{"formula": "SnFe2PbO6", "sg": "No. 225", "xc": "GGA-PBEsol", "density [g/cm³]": 8.062, "mean distance to the nearest neighbour [Å]": 2.058, "lattice constant a [Å]": 7.604, "mean distance from the Fe site to its 6 nearest neighbours [Å]": 1.901}